Calculated properties

a-InGaZnO4 (low density, 4.75 g/cc), O atom (bonded to 2 In and 1 Ga; 2.79 Å from the defect) at interstitial H (charge +1; as a hydroxyl; nearest metals Ga at 2.4 Å, Ga at 2.6 Å, Zn at 2.7 Å, Zn at 2.9 Å and In at 3.2 Å) by LAK on r2SCAN geometries (remark: such values missed their lab check; a learned potential made the glass) → nuclear quadrupole coupling constant C_Q of ¹⁷O 4.60 MHz